Computed values

Formula & Symmetry & Theory & Calculated direct bandgap Eg,dir (G0W0 with SOC) [eV] & Calculated energy difference between the lowest direct and fundamental quasiparticle gaps (G₀W₀ including spin–orbit coupling) [eV] \\
\hline
tetragonal strontium aluminum telluride (SrAl2Te4) & I422, #97 & G0W0@r2SCAN (with r2SCAN's spin-orbit coupling added) & 2.88 & 0.34 \\
monoclinic niobyl phosphate (NbO(PO4)) & Cc, #9 & G0W0@r2SCAN (with r2SCAN's spin-orbit coupling added) & 5.75 & 0.13 \\
HgZnCr2O8 & C2/m & G0W0@r2SCAN (with r2SCAN's spin-orbit coupling added) & 3.40 & 0.12 \\
Cs2AuF & Pmmm & G0W0@r2SCAN (with r2SCAN's spin-orbit coupling added) & 2.80 & 0.00 \\
orthorhombic rubidium dibromoiodide (RbIBr2) & Pnma, #62 & G0W0@r2SCAN (with r2SCAN's spin-orbit coupling added) & 3.92 & 0.00 \\
rhombohedral sodium mercury phosphide (Na4HgP2) & R-3m, #166 & G0W0@r2SCAN (with r2SCAN's spin-orbit coupling added) & 2.30 & 0.24 \\
monoclinic CsSbSe2 & P21/c, #14 & G0W0@r2SCAN (with r2SCAN's spin-orbit coupling added) & 2.40 & 0.03 \\
NaGeNbO5 & Cc & G0W0@r2SCAN (with r2SCAN's spin-orbit coupling added) & 5.46 & 0.00 \\